First-principles data

DFT-r2SCAN run on AlSiP (P3m1) finished: NLO coefficient d_powder = 16.3 pm/V, max. d_SHG (all polarizations parallel) = 34.7 pm/V, Miller's rule coefficient Δ = 0.033 pm/V
r²SCAN+rVV10 run on CdSb2 (I4122), at a temperature of 600 K finished: heat-carrier mean free path (median) = 18 nm, κ-weighted median phonon speed = 1.5 km/s, thermal-conductivity-weighted median phonon lifetime = 9.7 ps
r²SCAN+rVV10 and r²SCAN run on MgZnSe2 (I-42d) finished: stiffness coefficient c11 = 76.8 GPa, stiffness coefficient c12 = 49.6 GPa, stiffness coefficient c13 = 50.4 GPa, stiffness coefficient c33 = 74.2 GPa, stiffness coefficient c44 = 32.0 GPa, stiffness coefficient c66 = 29.9 GPa
r²SCAN with spin–orbit coupling run on Zn2SnF6 (P-31m), CB electrons finished: peak relaxation-time-normalized power factor at 600 K with S at least 100 μV K⁻¹ in absolute value = 8.5 ×10¹⁰ W/(m K² s), peak relaxation-time-normalized power factor at 900 K with S at least 100 μV K⁻¹ in absolute value = 18 ×10¹⁰ W/(m K² s)
DFT-r2SCAN run on Ca3In2O6 (Pmc21) finished: stiffness coefficient c44 = 61.4 GPa, stiffness coefficient c55 = 40.4 GPa, stiffness coefficient c66 = 63.5 GPa
r²SCAN+U run on MnSi(BO3)2 (R-3) finished: averaged Mn self-IFC = 123 N/m, averaged Si self-IFC = 467 N/m, averaged B self-IFC = 639 N/m, averaged O self-IFC = 391 N/m
DFT-r2SCAN run on CdZnGe2P4 (I-4) finished: first moment of the normalized cadmium partial phonon density of states = 108 cm-1, first moment of the normalized zinc partial phonon density of states = 144 cm-1, first moment of the normalized germanium partial phonon density of states = 194 cm-1, first moment of the normalized phosphorus partial phonon density of states = 305 cm-1
DFT-r2SCAN run on Sr2CaO3 (P-3m1) finished: F_vib(50 K) = 45 meV atom⁻¹, F_vib(100 K) = 43 meV atom⁻¹, F_vib(200 K) = 31 meV atom⁻¹, F_vib(298 K) = 10 meV atom⁻¹, F_vib(600 K) = -96 meV atom⁻¹, F_vib(1000 K) = -295 meV atom⁻¹
DFT-r2SCAN run on CaPt5 (P6/mmm) finished: single-axis rms displacement u_rms (Ca, 298 K) = 0.130 Å, single-axis rms displacement u_rms (Pt, 298 K) = 0.077 Å
DFT-r2SCAN run on LaY7O12 (I212121) finished: single-axis rms displacement u_rms (La, 298 K) = 0.066 Å, single-axis rms displacement u_rms (Y, 298 K) = 0.064 Å, single-axis rms displacement u_rms (O, 298 K) = 0.077 Å
HSE06 with spin–orbit coupling run on Sn2Te5 (C2/m), holes finished: thermopower S with 1e+18 carriers/cm³ at 600 K = 307 μV/K, thermopower S with 1e+19 carriers/cm³ at 600 K = 200 μV/K, thermopower S with 1e+20 carriers/cm³ at 600 K = 78 μV/K
DFT-HSE06 run on CsCl-type IrAl, iridium 4f7/2 core state finished: Fermi-referenced EB = 60.54 eV
DFT-r2SCAN run on BiZn2ScO6 (R3), at a temperature of 600 K finished: force from third-order IFCs as % of that from second-order IFCs at classical thermal displacements = 24, percentage of the inverse lifetime of heat-carrying phonons due to four-phonon collisions = 29, percentage contribution of tunneling to thermal conductivity = 34
DFT-r2SCAN run on Zn2InTaN4 (Pmn21), at a temperature of 300 K finished: 50% thermal conductivity accumulation frequency at 100 nm grain size = 94 cm-1, 90% thermal conductivity accumulation frequency at 100 nm grain size = 169 cm-1
DFT-r2SCAN run on YMg2Cr3S8 (R-3m) finished: root-mean-square displacement of sulfur along the c axis at 298 K = 0.090 Å, root-mean-square displacement of sulfur perpendicular to the c axis at 298 K = 0.087 Å
r²SCAN with spin–orbit coupling run on KInTe2 (I4/mcm), electrons finished: thermopower S with 1e+18 carriers/cm³ at 600 K = -458 μV/K, thermopower S with 1e+19 carriers/cm³ at 600 K = -270 μV/K, thermopower S with 1e+20 carriers/cm³ at 600 K = -145 μV/K, thermopower S with 1e+21 carriers/cm³ at 600 K = -75 μV/K
r²SCAN+U run on Ca3Mo2O7 (Cc) finished: specific heat c at room temperature = 0.569 J/(g K)
DFT-r2SCAN run on Be2Si2AsP3 (C2) finished: single-axis rms displacement u_rms (Be, 298 K) = 0.086 Å, single-axis rms displacement u_rms (Si, 298 K) = 0.072 Å, single-axis rms displacement u_rms (As, 298 K) = 0.071 Å, single-axis rms displacement u_rms (P, 298 K) = 0.072 Å
DFT-r2SCAN run on Zn2TeS (Cm) finished: largest linear electro-optic coefficient = 3.08 pm/V, maximum n³r = 54.6 pm/V, max. EO figure of merit n³r/εr (εr parallel to the field) = 5.54 pm/V
r²SCAN with spin–orbit coupling run on Ba2Sr3CaMg2Si4O16 (Pm), positive charge carriers (holes) finished: thermopower S with 1e+18 carriers/cm³ at room temperature = 751 μV/K, thermopower S with 1e+19 carriers/cm³ at room temperature = 553 μV/K, thermopower S with 1e+20 carriers/cm³ at room temperature = 357 μV/K, thermopower S with 1e+21 carriers/cm³ at room temperature = 174 μV/K
DFT-r2SCAN run on SrSi7P10 (P1) (remark: signs depend on the cell's orientation) finished: purely electronic Pockels coefficient r11 = 3.50 pm/V, purely electronic Pockels coefficient r32 = 2.94 pm/V, purely electronic Pockels coefficient r43 = 2.99 pm/V, purely electronic Pockels coefficient r13 = -2.37 pm/V, purely electronic Pockels coefficient r51 = -2.30 pm/V, purely electronic Pockels coefficient r62 = -1.69 pm/V
DFT-r2SCAN run on RbNa5Be8O11 (P-1) finished: averaged Rb self-IFC = 67 N/m, averaged Na self-IFC = 54 N/m, averaged Be self-IFC = 298 N/m, averaged O self-IFC = 264 N/m
DFT-r2SCAN run on K2PbBe2F8 (R-3m) finished: theoretical Eg (direct) = 6.24 eV, theoretical band gap including spin-orbit coupling = 5.45 eV
r²SCAN+rVV10 run on C6H14Cl4N4 (Pnnm) finished: first moment of the normalized carbon partial phonon density of states = 901 cm-1, first moment of the normalized hydrogen partial phonon density of states = 1692 cm-1, first moment of the normalized nitrogen partial phonon density of states = 740 cm-1, first moment of the normalized chlorine partial phonon density of states = 133 cm-1